Computed values

r2SCAN meta-GGA gives a missing oxygen atom near the interface of o-Hf0.5Zr0.5O2(100) on a-SiO2 (4.5 Å into the orthorhombic Hf0.5Zr0.5O2 from interface 2, at a site bonded to 1 Hf + 2 Zr) (remark: one site in one model; shallow levels aren't counted) a stable charge with the Fermi level at the VBM of orthorhombic Hf0.5Zr0.5O2 of 2 e and a stable charge with the Fermi level at the CBM of orthorhombic Hf0.5Zr0.5O2 of -2 e.